{"compound": "trigonal Zr₃Pt₂AuAl₃", "space_group": "P31m", "system": "substitutional nickel impurity at the platinum site, 1 in 6", "method": "HSE06 hybrid DFT", "N(E) within ~0.4 eV of EF [states/eV per atom]": 0.399}
{"compound": "trigonal ordered ZrSnS₀.₅Se₃.₅", "space_group": "P3m1", "method": "rev-vdW-DF2", "E_f [eV atom⁻¹]": -0.87}
{"compound": "monoclinic IrBiP", "space_group": "P2₁/c", "method": "DFT (PBEsol)", "remark": "doubtful", "one-third of the trace of the high-frequency dielectric tensor": 34.43, "directionally averaged long-wavelength refractive index": 5.868}
{"compound": "cubic RhPtGe(110)", "space_group": "F4̄3m", "system": "6.1 Å film", "method": "r²SCAN+SOC", "surface energy per unit area [J/m2]": 1.72}
{"compound": "rhombohedral CaPtAl₂(112̄0)", "space_group": "R3m", "system": "6.5 Å film", "method": "DFT-LDA", "work function Φ [eV]": 3.72}
{"compound": "Ba2Zn2Al", "space_group": "C2/m", "system": "(010) surface, 7.4 Å film", "method": "r²SCAN+SOC", "remark": "doubtful", "N(E) within ~0.2 eV of EF [states/eV per atom]": 0.656}
{"compound": "CoNiCuAl", "space_group": "F-43m", "method": "DFT (PBEsol)", "E_f [eV atom⁻¹]": -0.25}
{"compound": "tetragonal CaNiPN(100)", "space_group": "P4/nmm", "system": "10.9 Å film", "method": "WC", "remark": "doubtful: it includes the strain energy of another functional's geometry", "surface energy per unit area [J/m2]": 1.37}
{"compound": "orthorhombic Y₂ScAu(010)", "space_group": "Imm2", "system": "10.2 Å film", "method": "PET-OMAD-S (machine-learned potential)", "surface energy per unit area [J/m2]": 0.83}
{"compound": "TaNb2C2", "space_group": "R-3m", "system": "V substituting for Nb, 1 in 14", "method": "HSE06 hybrid DFT", "N(E) within ~0.4 eV of EF [states/eV per atom]": 0.319}
{"compound": "tetragonal VIr₃In₂(101)", "space_group": "P4/mmm", "system": "8.4 Å film", "method": "vdW-DF-cx", "N(E) within ~0.2 eV of EF [states/eV per atom]": 0.771}
{"compound": "rhombohedral Ni₃Ge₂(0001)", "space_group": "R3̄m", "system": "6.1 Å film", "method": "r2SCAN meta-GGA", "mean nearest-neighbour distance [Å]": 2.376, "slab thickness between the outermost nuclei [Å]": 4.511, "shortest interatomic distance d_min [Å]": 2.346}
{"compound": "Ba2Pd4Sn3Bi", "space_group": "C222", "system": "Pb substituting for Sn (5-fold site), 1 in 9", "method": "mBEEF", "remark": "doubtful: it includes the strain energy of another functional's geometry", "energy of substitution [eV]": 0.45}
{"compound": "orthorhombic ScNi₂Ge₃", "space_group": "Fmmm", "system": "substitutional platinum impurity at the nickel site (5-fold site), 1 in 8", "method": "HSE12s", "N(E) within ~0.4 eV of EF [states/eV per atom]": 0.355}
{"compound": "cubic Na₂LiRhH₆", "space_group": "Fm3̄m", "system": "neutral sodium vacancy, 40-atom cell", "method": "DD-PBE0", "calculated widest band gap in the vicinity of the Fermi level [eV]": 3.188, "calculated gap between the highest occupied and lowest unoccupied levels [eV]": 0.000, "total magnetic moment per cell [μB]": 1, "largest local spin magnetic moment μ_spin [μB]": 0.065}
{"compound": "monoclinic FrAg₂CuS₂", "space_group": "C2/m", "method": "DFT (PBEsol)", "calculated electronic band gap [eV]": 1.69}